Computed values

rev-vdW-DF2 run on reaction Al(MeCp)I* → AlI* + (MeCp)* on Al-terminated D023-ZrAl3(110) finished: breaking Al-C bond distance at the TS = 2.51 Å, magnitude of the TS imaginary frequency with the slab atoms held fixed = 9 1/cm, Q_ads^TS (Bader, net) = -0.91 e, ΔZPE‡ (forward) = -0.03 eV